First-principles data

When triclinic CsTlCu$_2$Br$_3$Cl [P1] is calculated with SOGGA, the computed VBM–CBM gap is 2.5 eV.

We ran PET-OMat-S (machine-learned potential) on inverse Heusler Mn$_2$RuSn (lattice fixed to that of Mn$_2$FeSn) (remark: without LO-TO splitting) and found that its highest Γ-point phonon frequency is 264 cm^-1.

We ran DFT-HSE06 on monoclinic BaSrPdPtH$_8$ [Cm] and found that its computed VBM–CBM gap is 2.7 eV.

We ran DFT-PBEsol on trigonal Ta$_4$CuAl$_3$ [P3m1] and found that its E$_f$ is 0.0 eV per atom.

We ran Stillinger-Weber (force field) on rhombohedral Zn$_4$HgTe$_5$ [R3m] and found that its shear modulus (VRH average) is 18.71 GPa, its aggregate Young's modulus Y (VRH) is 49.88 GPa, its C11 is 78.79 GPa, its C12 is 37.89 GPa, its C13 is 34.44 GPa and its C33 is 76.11 GPa.

When tetragonal Mg$_3$ZrRh$_4$ [P4/mmm] is calculated with DFT (LDA), the cell volume per atom is 15 Å3/atom.

We ran DFT-HSE06 on CaScZn4 [Pmmm] (-2% biaxial strain in the (001) plane) and found that its density of electronic states g(E) within roughly 0.2 eV on either side of the Fermi level is 0.402 states/eV per atom, its elastic strain energy is 6.135 meV/atom and its average of the two in-plane principal stresses (tension taken as positive) is -2.667 GPa.

We ran DFT-r2SCAN on HfIrCu4 [F-43m] and found that its lattice parameter a is 6.793 Å, its density is 13.24 g cm⁻³ and its average nearest-neighbor distance is 2.534 Å.

We ran DFT-HSE06 on trigonal HfV$_3$Si$_2$C$_2$ [P3m1] and found that its density of electronic states g(E) within roughly 0.2 eV on either side of the Fermi level is 0.351 states/eV per atom.

When ScPtPdIn [F-43m] (-2.4% biaxial strain in the (111) plane) is calculated with WC, the density of electronic states g(E) within roughly 0.2 eV on either side of the Fermi level is 0.471 states/eV per atom and the average electron speed at the Fermi level is 6.609 10⁵ m/s.

We ran DFT-PBEsol on KLuO2 [P63/mmc] and found that its cell volume per atom is 15 Å3/atom.

When MgLiAgTiSe4 [I-4] is calculated with HISS, the Debye temperature from elastic constants is 198.5 K.

We ran HISS on hexagonal Sc$_2$ZrAl$_6$ [P6/mmm] and found that its computed VBM–CBM gap is 0.0 eV.

When hexagonal ScZrPd$_4$Ga$_2$ [P$\bar{6}$m2] is calculated with MACE-MPA-0 (machine-learned potential), the cell volume per atom is 18 Å3/atom.

We ran PBE0 on cubic Mg$_3$ZnO$_4$ [P$\bar{4}$3m] and found that its computed VBM–CBM gap is 5.2 eV.

When Sr3In2O5Se [P4/mmm] is calculated with DFT-PBEsol, the C33 is 94.51 GPa, the C44 is 16.37 GPa, the ν$_{VRH}$ is 0.359, the speed of sound (longitudinal, polycrystalline) is 4.583 km s⁻¹, the shear sound speed (polycrystalline) is 2.151 km s⁻¹ and the Debye temperature from elastic constants is 279.4 K.

We ran DFT (LDA) on RbCsS [F-43m] and found that its cell volume per atom is 38 Å3/atom.

We ran rVV10 on Hf2TiSe3S3 [P1] (at 6 GPa) (remark: without LO-TO splitting) and found that its highest Γ-point phonon frequency is 328 cm^-1.

We ran DFT-r2SCAN on cubic HfNb$_2$O$_7$ [Pa$\bar{3}$] (lattice fixed to that of HfV$_2$O$_7$) (remark: without LO-TO splitting) and found that its highest Γ-point phonon frequency is 1012 cm^-1.

We ran DFT-r2SCAN on BeAlSiPN2 [Cc, #9] and found that its cell volume per atom is 11 Å3/atom.

We ran r²SCAN+D3(BJ) on rhombohedral HfS$_2$ (hafnium disulfide) [R$\bar{3}$m] (+0.5% uniaxial deformation along [0001]) and found that its computed smallest valence-to-conduction band gap at the same k-point is 2.380 eV.

When monoclinic CdSn$_2$I$_6$ [C2/m] is calculated with rVV10, the computed VBM–CBM gap is 1.3 eV.

When tetragonal Hf$_2$ZrLiN [P4/mmm] is calculated with r²SCAN+SOC, the cell volume per atom is 17 Å3/atom.

We ran DFT-PBEsol on rhombohedral NaAu$_2$AlF$_6$ [R$\bar{3}$] (remark: doubtful) and found that its mean clamped-ion dielectric constant is 3.476 and its isotropically averaged refractive index n(λ → ∞) is 1.864.